Computed values

formula	symmetry	functional	colour CIELAB (L*)	colour CIELAB (a*)	colour CIELAB (b*)	colour CIELAB (C*)
Lu₆Cu₂₃	Fm3̄m, No. 225	r²SCAN	82	2	4	5